Within r²SCAN+rVV10, an inhibitor layer of butyltrihydroxysilane (bound by Si(nBu)(OH)3 → SiC4H11O3* + H*, opening a bond of the surface) on methylated a-SiO₂ slab modeling SiOCH, bearing 2.8 Si-CH₃ groups and 1.4 OH groups per nm² (0.7 molecules per nm² in a 1.45 nm² surface cell) (remark: one patch of a glass that a learned potential made; the slab may have a lower form) is found to have a mean length of the O-Si bonds to the surface of 1.62 Å, a mean Bader charge of a molecule's largest adsorbed fragment of -0.83 e and a change in the cell's dipole moment from the uninhibited surface (positive if its positive end points outward) of 0.16 e Å.
Within r²SCAN+rVV10, an inhibitor layer of butanoic acid (bound by nPrCOOH + NH2* → C4H7O2* + NH3) on a-Si₃N₄ with 4.3 NH₂/nm² and 4.3 NH/nm² (0.9 molecules per nm² in a 1.16 nm² surface cell) (remark: one patch of a glass that a learned potential made; the slab has a lower form) is found to have a mean length of the O-Si bonds to the surface of 1.71 Å, a mean Bader charge of a molecule's largest adsorbed fragment of -0.89 e and a change in the cell's dipole moment from the uninhibited surface (positive if its positive end points outward) of -0.04 e Å.